Eliashberg theory (on r2SCAN's linear response, with PBEsol's spin-orbit correction) gives La2PtGa (Amm2) (spin-orbit: if heavy) an intrinsic coherence length ξ0 (r²SCAN, SOC-corrected where applicable) of 40 nm, a relative spread of the superconducting gap over the Fermi surface (r2SCAN, with any SOC correction) of 43 % and an electron–phonon coupling constant times mean square phonon energy of 87.7 meV².

Eliashberg theory (on r2SCAN's linear response, with PBEsol's spin-orbit correction) gives PdSb3 (Im-3) an intrinsic coherence length ξ0 (r²SCAN, SOC-corrected where applicable) of 260 nm, a λ⟨ω²⟩ (r2SCAN, with any SOC correction) of 96 meV² and an Allen-Dynes logarithmic average frequency ωln (r2SCAN, any SOC correction included) of 10.4 meV.

Eliashberg theory (on r2SCAN's linear response, with PBEsol's spin-orbit correction) predicts that Hf2NbIn (Fm-3m, #225) (spin-orbit: if heavy) has an intrinsic coherence length ξ0 (r²SCAN, SOC-corrected where applicable) of 546 nm and a λ⟨ω²⟩ (r2SCAN, with any SOC correction) of 101 meV².

Eliashberg theory (on r2SCAN's linear response, with PBEsol's spin-orbit correction) gives Tl12As (Im-3) an intrinsic coherence length ξ0 (r²SCAN, SOC-corrected where applicable) of 17 nm, a λ⟨ω²⟩ (r2SCAN, with any SOC correction) of 46 meV² and an Allen–Dynes logarithmic average frequency of 2.84 meV.

Eliashberg theory (on r2SCAN's linear response, with PBEsol's spin-orbit correction) predicts that NaPb7 (Fm-3m, #225) has an intrinsic coherence length ξ0 (r²SCAN, SOC-corrected where applicable) of 33 nm, an electron–phonon coupling constant times mean square phonon energy of 51.7 meV² and an Allen-Dynes logarithmic average frequency ωln (r2SCAN, any SOC correction included) of 4.5 meV.

Eliashberg theory (on r2SCAN's linear response, with PBEsol's spin-orbit correction) gives WSi (P213, #198) (spin-orbit: if heavy) an intrinsic coherence length ξ0 (r²SCAN, SOC-corrected where applicable) of 26 nm, a relative spread of the superconducting gap over the Fermi surface (r2SCAN, with any SOC correction) of 15 % and a λ⟨ω²⟩ (r2SCAN, with any SOC correction) of 351 meV².

Eliashberg theory (on r2SCAN's linear response, with PBEsol's spin-orbit correction) gives PtP3 (Im-3) an intrinsic coherence length ξ0 (r²SCAN, SOC-corrected where applicable) of 36 nm, a λ⟨ω²⟩ (r2SCAN, with any SOC correction) of 870 meV² and an Allen-Dynes logarithmic average frequency ωln (r2SCAN, any SOC correction included) of 28.7 meV.

Eliashberg theory (on r2SCAN's linear response, with PBEsol's spin-orbit correction) gives Ta3Mo (Fm-3m, #225) (spin-orbit: if heavy) an intrinsic coherence length ξ0 (r²SCAN, SOC-corrected where applicable) of 135 nm, a relative spread of the superconducting gap over the Fermi surface (r2SCAN, with any SOC correction) of 25 % and a λ⟨ω²⟩ (r2SCAN, with any SOC correction) of 192 meV².

Eliashberg theory (on r2SCAN's linear response, with PBEsol's spin-orbit correction) predicts that TaVW (P4/nmm, #129) (spin-orbit: if heavy) has an intrinsic coherence length ξ0 (r²SCAN, SOC-corrected where applicable) of 91 nm, a relative spread of the superconducting gap over the Fermi surface (r2SCAN, with any SOC correction) of 56 % and an electron–phonon coupling constant times mean square phonon energy of 275.7 meV².

Eliashberg theory (on r2SCAN's linear response, with PBEsol's spin-orbit correction) predicts that Ti4WC5 (I4/m, #87) (spin-orbit: if heavy) has an intrinsic coherence length ξ0 (r²SCAN, SOC-corrected where applicable) of 175 nm, a relative spread of the superconducting gap over the Fermi surface (r2SCAN, with any SOC correction) of 44 % and a λ⟨ω²⟩ (r2SCAN, with any SOC correction) of 1219 meV².

Eliashberg theory (on r2SCAN's linear response, with PBEsol's spin-orbit correction) gives ScHf3N4 (Pm-3m) an intrinsic coherence length ξ0 (r²SCAN, SOC-corrected where applicable) of 160 nm, a λ⟨ω²⟩ (r2SCAN, with any SOC correction) of 1065 meV² and an Allen–Dynes logarithmic average frequency of 28.7 meV.

Eliashberg theory (on r2SCAN's linear response, with PBEsol's spin-orbit correction) gives IrSi2 (Fm-3m) an intrinsic coherence length ξ0 (r²SCAN, SOC-corrected where applicable) of 223 nm, a λ⟨ω²⟩ (r2SCAN, with any SOC correction) of 375 meV² and an Allen-Dynes logarithmic average frequency ωln (r2SCAN, any SOC correction included) of 13.6 meV.

Eliashberg theory (on r2SCAN's linear response, with PBEsol's spin-orbit correction) gives Hf3Sn (P63/mmc) (spin-orbit: if heavy) an intrinsic coherence length ξ0 (r²SCAN, SOC-corrected where applicable) of 113 nm, a relative spread of the superconducting gap over the Fermi surface (r2SCAN, with any SOC correction) of 55 % and a λ⟨ω²⟩ (r2SCAN, with any SOC correction) of 93 meV².

Eliashberg theory (on r2SCAN's linear response, with PBEsol's spin-orbit correction) predicts that LaPd4Sn12 (Im-3, #204) has an intrinsic coherence length ξ0 (r²SCAN, SOC-corrected where applicable) of 160 nm, a λ⟨ω²⟩ (r2SCAN, with any SOC correction) of 79 meV² and an Allen-Dynes logarithmic average frequency ωln (r2SCAN, any SOC correction included) of 7.6 meV.

Eliashberg theory (on r2SCAN's linear response, with PBEsol's spin-orbit correction) gives LuPdIn (P-62m, #189) an intrinsic coherence length ξ0 (r²SCAN, SOC-corrected where applicable) of 341 nm, a λ⟨ω²⟩ (r2SCAN, with any SOC correction) of 70 meV² and an Allen-Dynes logarithmic average frequency ωln (r2SCAN, any SOC correction included) of 9.2 meV.

Eliashberg theory (on r2SCAN's linear response, with PBEsol's spin-orbit correction) gives Ta3NbB (Cmcm) (spin-orbit: if heavy) an intrinsic coherence length ξ0 (r²SCAN, SOC-corrected where applicable) of 97 nm, a relative spread of the superconducting gap over the Fermi surface (r2SCAN, with any SOC correction) of 49 % and a λ⟨ω²⟩ (r2SCAN, with any SOC correction) of 238 meV².

Eliashberg theory (on r2SCAN's linear response, with PBEsol's spin-orbit correction) predicts that ZrTaC2 (R-3m) has an intrinsic coherence length ξ0 (r²SCAN, SOC-corrected where applicable) of 158 nm, a λ⟨ω²⟩ (r2SCAN, with any SOC correction) of 1246 meV² and an Allen–Dynes logarithmic average frequency of 30.0 meV.

Eliashberg theory (on r2SCAN's linear response, with PBEsol's spin-orbit correction) predicts that Ta7Mo5 (P4/mmm, #123) (spin-orbit: if heavy) has an intrinsic coherence length ξ0 (r²SCAN, SOC-corrected where applicable) of 609 nm and a λ⟨ω²⟩ (r2SCAN, with any SOC correction) of 173 meV².

Eliashberg theory (on r2SCAN's linear response, with PBEsol's spin-orbit correction) gives ScWC2 (R-3m, #166) an intrinsic coherence length ξ0 (r²SCAN, SOC-corrected where applicable) of 13 nm, a λ⟨ω²⟩ (r2SCAN, with any SOC correction) of 1704 meV² and an Allen–Dynes logarithmic average frequency of 12.9 meV.

Eliashberg theory (on r2SCAN's linear response, with PBEsol's spin-orbit correction) predicts that NaTl3 (I4/mmm, #139) has an intrinsic coherence length ξ0 (r²SCAN, SOC-corrected where applicable) of 80 nm, an electron–phonon coupling constant times mean square phonon energy of 35.6 meV² and an Allen-Dynes logarithmic average frequency ωln (r2SCAN, any SOC correction included) of 3.7 meV.

Eliashberg theory (on r2SCAN's linear response, with PBEsol's spin-orbit correction) gives Ba2GaSn3 (Cm, #8) an intrinsic coherence length ξ0 (r²SCAN, SOC-corrected where applicable) of 236 nm, a λ⟨ω²⟩ (r2SCAN, with any SOC correction) of 62 meV² and an Allen–Dynes logarithmic average frequency of 8.6 meV.

Eliashberg theory (on r2SCAN's linear response, with PBEsol's spin-orbit correction) gives Nb5W3 (Im-3m, #229) (spin-orbit: if heavy) an intrinsic coherence length ξ0 (r²SCAN, SOC-corrected where applicable) of 195 nm, a relative spread of the superconducting gap over the Fermi surface (r2SCAN, with any SOC correction) of 52 % and a λ⟨ω²⟩ (r2SCAN, with any SOC correction) of 229 meV².

Eliashberg theory (on r2SCAN's linear response, with PBEsol's spin-orbit correction) predicts that α-WB (I41/amd, #141) has an intrinsic coherence length ξ0 (r²SCAN, SOC-corrected where applicable) of 477 nm, an electron–phonon coupling constant times mean square phonon energy of 655.9 meV² and an Allen-Dynes logarithmic average frequency ωln (r2SCAN, any SOC correction included) of 24.6 meV.

Eliashberg theory (on r2SCAN's linear response, with PBEsol's spin-orbit correction) gives ordered Hf0.2Zr0.8N (I4/m, #87) an intrinsic coherence length ξ0 (r²SCAN, SOC-corrected where applicable) of 52 nm, a λ⟨ω²⟩ (r2SCAN, with any SOC correction) of 1206 meV² and an Allen-Dynes logarithmic average frequency ωln (r2SCAN, any SOC correction included) of 28.3 meV.